{"formula": "rhombohedral potassium rhodium selenide (KRhSe2)", "sg": "#166", "xc": "revTPSS", "volume per atom [Å^3/atom]": 22.9}